Computed values

When Be/Si co-substituted AlN in the layered hexagonal phase, kept flat, with cation-site fractions of 4.17% and 4.17%, respectively (fully relaxed, single Al44Be2Si2N48 SQS) is calculated with PBEsol (remark: not checked against measurements), the unit-cell parameter a is 3.276 Å and the unit-cell parameter c is 4.152 Å. We ran r²SCAN on polar orthorhombic (Pca21) Hf0.5Zr0.5O2 with Sr on 3.12% of the cation sites and W on 3.12% of the cation sites (stress-free, one quasi-random Hf15Zr15SrWO64 cell) (remark: not checked against measurements) and found that its unit-cell parameter a is 5.284 Å, its b lattice parameter is 5.066 Å and its unit-cell parameter c is 5.096 Å. We ran LDA on wurtzite ZnO with Cd on 25% of the cation sites ((0001) film at 0% biaxial strain, one quasi-random Zn36Cd12O48 cell) (remark: not checked against measurements) and found that its unit-cell parameter a is 3.278 Å and its unit-cell parameter c is 5.261 Å. We ran RPBE on CoAl (Pm-3m) (under a constant hydrostatic pressure of 4 GPa) and found that its a-axis lattice constant is 2.852 Å. In the lab, CoAl (CsCl type, Pm-3m) at ambient pressure shows a = 2.86 Å. When planar-constrained hexagonal h-ZnO with 25% of the cations replaced by Be (epitaxial constraint: wurtzite-phase (0001), biaxial strain -2%, single quasirandom configuration, Zn36Be12O48) is calculated with r²SCAN+rVV10 (remark: not checked against measurements), the unit-cell parameter a is 3.027 Å and the unit-cell parameter c is 5.399 Å. When Se-doped layered hexagonal Zn0.67Mg0.33O, held flat, with Se on 4.17% of anion sites (fully relaxed, single Zn32Mg16O46Se2 SQS) is calculated with LDA (remark: not checked against measurements), the unit-cell parameter a is 3.425 Å and the unit-cell parameter c is 4.414 Å. We ran r²SCAN on rock salt AlN with In on 8.33% of the cation sites and La on 8.33% of the cation sites (stress-free, one quasi-random Al40In4La4N48 cell) (remark: not checked against measurements) and found that its unit-cell parameter a is 4.290 Å. When ZrO2:(Ca,Mo) in the polar Pca2₁ phase, on 6.25% and 6.25% of cation sites respectively (fully relaxed, single Zr28Ca2Mo2O64 SQS) is calculated with r²SCAN (remark: not checked against measurements), the unit-cell parameter a is 5.297 Å, the b lattice parameter is 5.081 Å and the unit-cell parameter c is 5.109 Å. We ran LDA on rock salt-type AlN:Fe (16.7% of cations) (fully relaxed, single Al40Fe8N48 SQS) (remark: not checked against measurements; an electronic state is unsure) and found that its unit-cell parameter a is 3.997 Å. When Be/Hf co-substituted wurtzite GaN with cation-site fractions of 4.17% Be and 4.17% Hf (fully relaxed, single Ga44Be2Hf2N48 SQS) is calculated with LDA (remark: not checked against measurements), the unit-cell parameter a is 3.155 Å and the unit-cell parameter c is 5.128 Å. When rutile TiO2 with 1 Ti replaced by Ga and 1 O by Cl in a supercell of 16 formula units (lowest-energy configuration found, relaxed to zero stress, space group Cm, parent rutile axes with a ≤ b) is calculated with LDA (remark: not checked against measurements; the rutile cell can't hold a distortion that may lower it), the cell parameter a is 4.592 Å, the b-axis lattice constant is 4.592 Å, the c-axis length is 2.932 Å, the V/f.u. is 30.90 Å^3 and the largest deviation of α, β or γ from 90° is 1.6 degrees. We ran r²SCAN on planar-constrained hexagonal h-GaN with 33.3% of the cations replaced by Gd (epitaxial constraint: wurtzite-phase (0001), biaxial strain +2%, single quasirandom configuration, Ga32Gd16N48) (remark: not checked against measurements) and found that its unit-cell parameter a is 3.481 Å and its unit-cell parameter c is 5.147 Å. We ran r²SCAN+rVV10 on layered hexagonal (held flat) GaN with Mg on 8.33% of the cation sites and Hf on 8.33% of the cation sites (clamped to the wurtzite phase's (0001) plane at 0% biaxial strain, one quasi-random Ga40Mg4Hf4N48 cell) (remark: not checked against measurements) and found that its unit-cell parameter a is 3.229 Å and its unit-cell parameter c is 4.956 Å. We ran HSE06 on the polar Pca2₁ phase of ZrO2 with 3.12 cat.% Sc and H on 1.56% of anion sites (fully relaxed, single Zr31ScO63H SQS) (remark: not checked against measurements) and found that its unit-cell parameter a is 5.262 Å, its b lattice parameter is 5.055 Å and its unit-cell parameter c is 5.084 Å. We ran LDA on wurtzite ZnO doped with 16.7% Co on the cation sites (fully relaxed, single Zn40Co8O48 SQS) (remark: not checked against measurements) and found that its unit-cell parameter a is 3.180 Å and its unit-cell parameter c is 5.150 Å. We ran r²SCAN+rVV10 on Sr/Hf co-doped CaTiO3 perovskite (2 Sr replacing Ca and 2 Hf replacing Ti per 8 f.u.) (unstressed Cc phase, one quasi-random configuration, a ≤ b ≤ c in the pseudocubic frame) (remark: not checked against measurements) and found that its cell parameter a is 3.866 Å, its b-axis lattice constant is 3.866 Å, its c-axis length is 3.933 Å and its V/f.u. is 58.78 Å^3.